Simulation summary

crystal, symmetry, system, theory, remark, result, expt.
PbBrI(110), "Pnma, orthorhombic", 10.0 Å film, rMS-RPBEl, -, ionization potential 6.06 eV, -
Pd7GaAs2(100), "I4/mmm, tetragonal", 7.9 Å film, DFT-r2SCAN, -, mean distance to the nearest neighbour 2.481 Å; distance between the film's outermost nuclei 6.294 Å; shortest distance between two atoms 2.432 Å, -
MgCd2Hg2Se5, "I-4m2, tetragonal", -, DFT-PBEsol, -, shear modulus (Hill average) 14.73 GPa; Young's modulus (Hill average) 40.31 GPa; elastic constant C11 76.10 GPa; elastic constant C12 32.51 GPa; elastic constant C13 45.23 GPa; elastic constant C33 59.68 GPa, -
AgCu3, Imma, "(001) surface, 14.8 Å film", DFT-r2SCAN, doubtful, density of states within about 0.2 eV of the Fermi level 0.286 states/eV per atom, -
LiSrBi(100), "Pnma, orthorhombic", 16.2 Å film, DFT (LDA), -, electron affinity 3.44 eV, -
orthorhombic InS, "Pnnm, orthorhombic", "point defect Cr_In, 1 in 16", DFT-r2SCAN, doubtful, calculated widest gap near the Fermi level 1.347 eV; calculated gap between filled and empty levels 1.347 eV, "undoped InS (orthorhombic, Pnnm): band gap 1.9 eV"
Mg2InN(11-20), "P63/mmc, hexagonal", 8.0 Å film, DFT-HSE06, -, calculated band gap 0.00 eV, -
In4N3As(11-20), "P3m1, trigonal", 5.5 Å film, DFT-r2SCAN, -, surface energy 0.88 J/m2, -
B20 NiSi, "P213, cubic", "point defect Be_Si, 25% Be", DFT-PBEsol, -, density of states within about 0.4 eV of the Fermi level 0.317 states/eV per atom, -
La2Ir3CoSi4, P-4m2, "neutral Si vacancy (next to 2 Co, 2 Ir and 1 Si), 30-atom cell, from the pure elements", DFT-HSE06, doubtful: it includes the strain energy of another functional's geometry, formation energy 3.87 eV, -
CuPS, "Pnma, orthorhombic", "neutral point defect Cu_i, 24-atom cell", DFT-HSE06, -, density of states within about 0.4 eV of the Fermi level 0.075 states/eV per atom, -
Ti2Ir9Ni, "P4/mmm, tetragonal", "neutral point defect V_Ni, 48-atom cell", DFT-PBEsol, -, density of states within about 0.4 eV of the Fermi level 0.920 states/eV per atom, -
PtNi3, "Cmmm, orthorhombic", "neutral point defect Ni_Pt, 32-atom cell, Ni-rich", GAM, doubtful: it includes the strain energy of another functional's geometry, formation energy -0.03 eV, -
Ti6CrMn2Ir3, "Cmmm, orthorhombic", -, DFT-HSE06, -, volume 13.9 Å³/atom, -
Nb10Ge7, "P-31m, trigonal", "neutral point defect V_Ge (6-fold site), 34-atom cell", HSE12, -, density of states within about 0.4 eV of the Fermi level 0.430 states/eV per atom, -
ScTi2Al4, "I4/mmm, tetragonal", "neutral point defect H_i, 28-atom cell, from the pure elements", DFT-PBEsol, -, formation energy -0.64 eV, -
Sc4RhNi2, "R-3m, rhombohedral", -, DFT (LDA), doubtful: it includes the strain energy of another functional's geometry, formation energy -0.54 eV/atom, -
BaGaSbF, "P4/nmm, tetragonal", -, DFT-PBEsol, -, density of states within about 0.2 eV of the Fermi level 0.187 states/eV per atom; elastic constant C11 40.96 GPa; elastic constant C12 77.80 GPa; elastic constant C13 30.13 GPa; elastic constant C33 43.71 GPa; elastic constant C44 22.11 GPa, -
LaRhP, "I41md, tetragonal", -, optB88-vdW, -, density of states within about 0.2 eV of the Fermi level 0.568 states/eV per atom, -
MgSi2O5(001), "Cmcm, orthorhombic", 9.6 Å film, DFT-PBEsol, -, electron affinity 4.13 eV, -
Ga2PSb, Pmc21, -, DFT (LDA), -, formation energy -0.21 eV/atom, -
Nb2MoAl3N6, "P3m1, trigonal", "neutral point defect V_Al (site 3 of 3), 48-atom cell, from the pure elements", DFT-r2SCAN, -, formation energy 6.09 eV, -
FeGe2, I4/mcm, "Mo substituting for Ge, 1 in 16", DFT-r2SCAN, -, lattice constant a 5.937 Å; lattice constant c 4.901 Å; mean distance from the doped site to its 15 nearest neighbours 2.862 Å; change in volume per atom 0.248 %, -
Sc2CuGa2, "P4/mbm, tetragonal", "neutral point defect Sc_Ga, 30-atom cell", r2SCAN+SOC, -, density of states within about 0.4 eV of the Fermi level 0.574 states/eV per atom, -
Hf2Ti3VN6, "Pm, monoclinic", "point defect B_N (next to 2 Hf, 2 Ti and 2 V), 1 in 12", DFT-r2SCAN, doubtful: two programs disagree under PBEsol, substitution energy 2.54 eV, -
Y2CuGa, P4/mmm, -, DFT-r2SCAN, -, lattice constant a 3.490 Å; lattice constant c 7.179 Å, -
Ca2FeReO6(010), "P21/c, monoclinic", 11.1 Å film, DFT-r2SCAN, doubtful, density of states within about 0.2 eV of the Fermi level 0.219 states/eV per atom; spin polarisation near the Fermi level 25.19 %; largest spin moment on one atom 3.773 μB, -
Ca2RhNi3Sb4, "P-4m2, tetragonal", "neutral point defect V_Sb (site 3 of 3), 30-atom cell, from the pure elements", MS-PBEl, doubtful: it includes the strain energy of another functional's geometry, formation energy 3.21 eV, -
Hf4Co7Ge6, "Im-3m, cubic", "point defect Sb_Co (6-fold site), 1 in 14", PBEsol+DMFT, -, largest lasting moment of a d shell in the paramagnet 0.238 μB; largest instantaneous moment of a d shell 1.423 μB, -
YGe2NbO8, "I-4m2, tetragonal", "point defect Ga_Ge (site 1 of 2), 1 in 8", DFT-r2SCAN, -, calculated widest gap near the Fermi level 3.544 eV; calculated gap between filled and empty levels 0.000 eV, -
YbBr2(010), "Pbcn, orthorhombic", 8.1 Å film, HSE12s, -, electron affinity 2.54 eV, -
Ta2Rh3(010), "Fdd2, orthorhombic", 13.1 Å film, DFT-r2SCAN, -, work function 4.46 eV, -